K₂O₄TlY (P2/m) by r²SCAN -> field gradient Vzz (Tl) 10.9 ×10²¹ V/m², field gradient's asymmetry (Tl) 0.40, field gradient Vzz (Y) 6.69 ×10²¹ V/m², field gradient's asymmetry (Y) 0.71
CaO₈V₄ (C2/m) by r2SCAN+U -> field gradient Vzz (Ca) -4.63 ×10²¹ V/m², field gradient's asymmetry (Ca) 0.17, quadrupole coupling size (Ca) 4.56 MHz, highest NQR line (Ca) 0.975 MHz
pseudobrookite-type O₅Sc₂Ti by r²SCAN -> field gradient Vzz (Sc) 2.85 ×10²¹ V/m², field gradient's asymmetry (Sc) 0.54, quadrupole coupling size (Sc) 15.2 MHz, highest NQR line (Sc) 3.15 MHz, field gradient Vzz (Ti) 4.24 ×10²¹ V/m², field gradient's asymmetry (Ti) 0.55
Ag₃Bi₃InSe₈ (R3̄m) by r2SCAN+rVV10 -> field gradient Vzz (Bi) 5.37 ×10²¹ V/m², field gradient's asymmetry (Bi) 0.64, quadrupole coupling size (Bi) 54.8 MHz, highest NQR line (Bi) 8.82 MHz, field gradient Vzz (In) -0.72 ×10²¹ V/m², field gradient's asymmetry (In) 0.00
ZrTeSe (P3m1) by r2SCAN+rVV10 -> field gradient Vzz (Zr) -2.45 ×10²¹ V/m², field gradient's asymmetry (Zr) 0.00, quadrupole coupling size (Zr) 10.4 MHz, highest NQR line (Zr) 3.12 MHz, field gradient Vzz (Te) -7.23 ×10²¹ V/m², field gradient's asymmetry (Te) 0.00
CaRh3C (Pm-3m) by r²SCAN -> field gradient Vzz (Ca) 0.00 ×10²¹ V/m², field gradient Vzz (Rh) -0.13 ×10²¹ V/m², field gradient's asymmetry (Rh) 0.00, field gradient Vzz (C) 0.00 ×10²¹ V/m²
Ba₂CeS₄ (Pbam) by r2SCAN+rVV10 -> field gradient Vzz (Ba) -7.46 ×10²¹ V/m², field gradient's asymmetry (Ba) 0.49, quadrupole coupling size (Ba) 42.6 MHz, highest NQR line (Ba) 22.1 MHz, field gradient Vzz (Ce) 13.0 ×10²¹ V/m², field gradient's asymmetry (Ce) 0.69
Pd₃RhSn₂ (Pmc2₁) by r²SCAN -> field gradient Vzz (Rh) -4.13 ×10²¹ V/m², field gradient's asymmetry (Rh) 0.57
GeS₂Sn (Pmn2₁) by r2SCAN+rVV10 -> field gradient Vzz (Sn) -14.0 ×10²¹ V/m², field gradient's asymmetry (Sn) 0.36, field gradient Vzz (Ge) -8.57 ×10²¹ V/m², field gradient's asymmetry (Ge) 0.20, quadrupole coupling size (Ge) 40.6 MHz, highest NQR line (Ge) 6.75 MHz
NiO₆Pb₂Te (Fm3̄m) by r2SCAN+U -> field gradient Vzz (Te) 0.074 ×10²¹ V/m², field gradient's asymmetry (Te) 0.00, field gradient Vzz (O) 11.6 ×10²¹ V/m², field gradient's asymmetry (O) 0.00, quadrupole coupling size (O) 7.16 MHz, highest NQR line (O) 2.15 MHz
EuPt2 (Fd-3m) by r²SCAN -> field gradient Vzz (Eu) 0.00 ×10²¹ V/m²
MnSe₆Tl₂Zr₂ (C2/m) by r2SCAN+rVV10 -> field gradient Vzz (Zr) -1.41 ×10²¹ V/m², field gradient's asymmetry (Zr) 0.32, quadrupole coupling size (Zr) 6.00 MHz, highest NQR line (Zr) 1.77 MHz
As₄Ba₃Li₄ (Immm) by r²SCAN -> field gradient Vzz (Li) 0.083 ×10²¹ V/m², field gradient's asymmetry (Li) 0.21, quadrupole coupling size (Li) 0.080 MHz, highest NQR line (Li) 0.041 MHz
AgAsSr (P6₃/mmc) by r²SCAN -> field gradient Vzz (As) -8.86 ×10²¹ V/m², field gradient's asymmetry (As) 0.00, quadrupole coupling size (As) 66.6 MHz, highest NQR line (As) 33.3 MHz
AgBiCl₄ (C2/c) by r2SCAN+rVV10 -> field gradient Vzz (Ag) -3.12 ×10²¹ V/m², field gradient's asymmetry (Ag) 0.49, field gradient Vzz (Bi) -6.64 ×10²¹ V/m², field gradient's asymmetry (Bi) 0.90, quadrupole coupling size (Bi) 67.8 MHz, highest NQR line (Bi) 10.5 MHz
B₂H₂In₂Na₂O₁₈P₄ (P2₁/c) by r²SCAN -> field gradient Vzz (Na) -0.69 ×10²¹ V/m², field gradient's asymmetry (Na) 0.47, quadrupole coupling size (Na) 1.73 MHz, highest NQR line (Na) 0.893 MHz, field gradient Vzz (In) 2.85 ×10²¹ V/m², field gradient's asymmetry (In) 0.80
C₃Co₃Cr₄Sc₂ (C2/c) by r²SCAN -> field gradient Vzz (Sc) 2.16 ×10²¹ V/m², field gradient's asymmetry (Sc) 0.46, quadrupole coupling size (Sc) 11.5 MHz, highest NQR line (Sc) 2.41 MHz
La2YFe9 (R-3m) by r²SCAN -> field gradient Vzz (La) -13.2 ×10²¹ V/m², field gradient's asymmetry (La) 0.00, quadrupole coupling size (La) 66.0 MHz, highest NQR line (La) 14.1 MHz, field gradient Vzz (Y) 8.53 ×10²¹ V/m², field gradient's asymmetry (Y) 0.00
Al₃CoTi₁₂ (P4/mmm) by r²SCAN -> field gradient Vzz (Co) 1.77 ×10²¹ V/m², field gradient's asymmetry (Co) 0.00, quadrupole coupling size (Co) 18.0 MHz, highest NQR line (Co) 3.86 MHz
CrCs₂F₆I (I4/mmm) by r2SCAN+U -> field gradient Vzz (Cs) 1.88 ×10²¹ V/m², field gradient's asymmetry (Cs) 0.00, quadrupole coupling size (Cs) 0.156 MHz, highest NQR line (Cs) 0.033 MHz, field gradient Vzz (Cr) 9.74 ×10²¹ V/m², field gradient's asymmetry (Cr) 0.00
BaMgSi (Pnma) by r²SCAN -> field gradient Vzz (Ba) 9.72 ×10²¹ V/m², field gradient's asymmetry (Ba) 0.30, quadrupole coupling size (Ba) 55.5 MHz, highest NQR line (Ba) 28.1 MHz, field gradient Vzz (Mg) 0.73 ×10²¹ V/m², field gradient's asymmetry (Mg) 0.43
Cu₁₀HfY (Pmmm) by r²SCAN -> field gradient Vzz (Y) 6.58 ×10²¹ V/m², field gradient's asymmetry (Y) 0.17, field gradient Vzz (Hf) 19.0 ×10²¹ V/m², field gradient's asymmetry (Hf) 0.20, quadrupole coupling size (Hf) 1550 MHz, highest NQR line (Hf) 331 MHz
AlNTi₃ (Cmcm) by r²SCAN -> field gradient Vzz (Al) 2.87 ×10²¹ V/m², field gradient's asymmetry (Al) 0.54, quadrupole coupling size (Al) 10.2 MHz, highest NQR line (Al) 2.91 MHz, field gradient Vzz (N) 0.76 ×10²¹ V/m², field gradient's asymmetry (N) 0.43
K2MgPd3F12 (C2/m) by r²SCAN -> field gradient Vzz (K) 0.57 ×10²¹ V/m², field gradient's asymmetry (K) 0.38, quadrupole coupling size (K) 0.828 MHz, highest NQR line (K) 0.424 MHz, field gradient Vzz (Mg) 0.96 ×10²¹ V/m², field gradient's asymmetry (Mg) 0.26